Crystal	System	Method	Remark	Intensity-weighted band centre (harmonic) [cm^-1]
a-SiO2 (4.1 OH/nm²)	band of the Hf-Cl stretch of Cl bonded to Hf (mixed with the torsion of OH bonded to Si; 2 modes per cell) at the reacting site after the step O-H* + HfCl4 → O-HfCl3* + HCl, 1.5 nm² per periodic cell	rev-vdW-DF2	such values missed their lab check in r2SCAN+rVV10; one small patch, and a learned potential made the glass; the product may have lower forms; less sure, as it couples to atoms that were held	381